First-principles data

formula & symmetry & case & theory & remark & result \\
\hline
atomic Ni adsorbed on Al/Ni-terminated NiAl(110) precovered with 4.3 Al(CH3) per nm² & - & 0.94 nm² cell & rev-vdW-DF2 & this method missed its lab check on clean surfaces & formation energy relative to Ni(s) -0.52 eV; change in adsorption energy relative to the clean surface (positive = weaker binding) -1.48 eV \\
Ga3AlP4 & P-43m & interstitial Si, an ordered alloy & DFT-HSE06 & the guest may have taken a host atom's site & Si–P nearest-neighbour bond length for charge +4 2.25 Å; Si–P nearest-neighbour bond length for charge 0 2.27 Å; Si–Ga nearest-neighbour bond length for charge -2 2.32 Å \\